intermetallic La$_5$ZnPb$_3$ in P6$_3$/mcm, hexagonal by DFT-r2SCAN -> mean atoms-in-molecules (AIM) basin volume for La 26.9 Å3, mean atoms-in-molecules (AIM) basin volume for Zn 26.9 Å3, mean atoms-in-molecules (AIM) basin volume for Pb 43.4 Å3
AgCu$_2$TaSe$_4$ (silver copper tantalum selenide) in P$\bar{4}$2m, tetragonal by r2SCAN+rVV10 -> mean atoms-in-molecules (AIM) basin volume for Ag 23.1 Å3, mean atoms-in-molecules (AIM) basin volume for Cu 14.6 Å3, mean atoms-in-molecules (AIM) basin volume for Ta 14.5 Å3, mean atoms-in-molecules (AIM) basin volume for Se 31.7 Å3
Au$_2$InSb (gold indium antimonide) in Pm, monoclinic by DFT-r2SCAN -> mean atoms-in-molecules (AIM) basin volume for Au 23.4 Å3, mean atoms-in-molecules (AIM) basin volume for In 19.0 Å3, mean atoms-in-molecules (AIM) basin volume for Sb 22.5 Å3
K$_3$B$_{12}$H$_{12}$Cl in R$\bar{3}$m, rhombohedral by DFT-r2SCAN -> mean atoms-in-molecules (AIM) basin volume for K 22.0 Å3, mean atoms-in-molecules (AIM) basin volume for B 6.6 Å3, mean atoms-in-molecules (AIM) basin volume for H 10.5 Å3, mean atoms-in-molecules (AIM) basin volume for Cl 38.7 Å3
KHSeO$_3$ (potassium hydrogen selenite) in P$\bar{1}$, triclinic by DFT-r2SCAN -> mean atoms-in-molecules (AIM) basin volume for K 19.3 Å3, mean atoms-in-molecules (AIM) basin volume for H 1.6 Å3, mean atoms-in-molecules (AIM) basin volume for Se 15.6 Å3, mean atoms-in-molecules (AIM) basin volume for O 16.3 Å3
ZrP$_2$Se$_7$ in Fddd, orthorhombic by r2SCAN+rVV10 -> mean atoms-in-molecules (AIM) basin volume for Zr 13.7 Å3, mean atoms-in-molecules (AIM) basin volume for P 14.8 Å3, mean atoms-in-molecules (AIM) basin volume for Se 31.1 Å3
Ca2EuSbO6 in Pc by DFT-r2SCAN -> mean atoms-in-molecules (AIM) basin volume for Ca 11.6 Å3, mean atoms-in-molecules (AIM) basin volume for Eu 15.4 Å3, mean atoms-in-molecules (AIM) basin volume for Sb 8.8 Å3, mean atoms-in-molecules (AIM) basin volume for O 14.2 Å3
intermetallic TiAl$_{14}$ in P4$_2$/mnm, tetragonal by DFT-r2SCAN -> mean atoms-in-molecules (AIM) basin volume for Ti 12.1 Å3, mean atoms-in-molecules (AIM) basin volume for Al 16.6 Å3
BaCu$_8$P$_4$ (barium copper phosphide) in I4/m, tetragonal by DFT-r2SCAN -> mean atoms-in-molecules (AIM) basin volume for Ba 25.8 Å3, mean atoms-in-molecules (AIM) basin volume for Cu 12.0 Å3, mean atoms-in-molecules (AIM) basin volume for P 18.9 Å3
CaBi$_2$O$_7$B$_2$ in Pnma, orthorhombic by r2SCAN+rVV10 -> mean atoms-in-molecules (AIM) basin volume for Ca 11.4 Å3, mean atoms-in-molecules (AIM) basin volume for Bi 18.4 Å3, mean atoms-in-molecules (AIM) basin volume for B 1.6 Å3, mean atoms-in-molecules (AIM) basin volume for O 14.1 Å3
intermetallic Y$_2$Ni$_2$In$_3$ in C2/m, monoclinic by DFT-r2SCAN -> mean atoms-in-molecules (AIM) basin volume for Y 16.8 Å3, mean atoms-in-molecules (AIM) basin volume for Ni 19.2 Å3, mean atoms-in-molecules (AIM) basin volume for In 24.0 Å3
RbBaRhH$_6$ (rubidium barium rhodium hydride) in F$\bar{4}$3m, cubic by DFT-r2SCAN -> mean atoms-in-molecules (AIM) basin volume for Rb 25.4 Å3, mean atoms-in-molecules (AIM) basin volume for Ba 28.5 Å3, mean atoms-in-molecules (AIM) basin volume for Rh 17.3 Å3, mean atoms-in-molecules (AIM) basin volume for H 10.6 Å3